Computed values

Compound & Symmetry & System & Functional & Result \\
\hline
triclinic CsTa2WTeSe3S2 & P1, triclinic & (010)-oriented surface & r²SCAN & molecular H2 adsorption energy (DFT, r2SCAN) -0.07 eV \\
Ag4CuCd7In4Se15At & P1 & (-111) surface & r²SCAN & surface energy σ 0.36 J m⁻² \\